{"formula": "AlGaN2(10-10)/ZrW2 interface", "xc": "r²SCAN with HSE06 band edges", "remark": "this method failed its lab check", "electron barrier [eV]": 1.51, "hole barrier [eV]": 2.67}
{"formula": "Si(111)/NiSi2 interface, with interfacial F", "xc": "r²SCAN with HSE06 band edges", "remark": "this method failed its lab check", "electron barrier [eV]": 0.55, "hole barrier [eV]": 0.57}